PBEsol on r2SCAN+rVV10 geometries gives a substrate-free film of 10 cation planes cut parallel to (110) from a halite-type ZnO crystal (Fm-3m) (2×2 supercell, 5 H2O adsorbed on each surface per 51 Å² cell) (remark: not checked against measurements; some molecules are loosely bound and turn easily; sensitive to the arrangement of H) a magnitude of the difference between its faces' vacuum levels of 0.01 eV.
PBEsol on r2SCAN+rVV10 geometries predicts that a free-standing (111) slab of monoclinic (P21/c) Hf0.5Zr0.5O2 with 5 cation layers (Hf planes alternating with Zr planes, HCl coverage: 3 per 49 Å² cell on each face) (remark: not checked against measurements; sensitive to the arrangement of H) has a magnitude of the difference between its faces' vacuum levels of 0.01 eV.
PBEsol on r2SCAN+rVV10 geometries gives a vacuum-separated HfO2 (010) slab containing 6 cation planes and constructed from the nonpolar orthorhombic structure (space group Pbcn) (indexed with a = 4.9 Å, b = 5.7 Å, c = 5.2 Å, coverage of 2 H2O per 25 Å² on each surface) (remark: not checked against measurements; it may have no barrier to the lower form; sensitive to the arrangement of H; only metastable) a magnitude of the difference between its faces' vacuum levels of 0.03 eV.
PBEsol on r2SCAN+rVV10 geometries predicts that a free-standing (110) film of 4 cation layers cut from α-PbO2-type (Pbcn) TiO2 (indexed on a 4.5 × 5.5 × 4.9 Å cell, with 2 HF taken up on each face per 35 Å² cell) (remark: not checked against measurements; sensitive to the arrangement of H) has a magnitude of the difference between its faces' vacuum levels of 0.00 eV.